First-principles data

formula	symmetry	method	remark	formation energy referenced to the I4/mmm phases of CaSn2S3 and CaSn2Se3 [meV per atom]
Ca2Sn4SeS5	Cmmm	rev-vdW-DF2	doubtful: the cell and its end members may not have kept one structure	10.26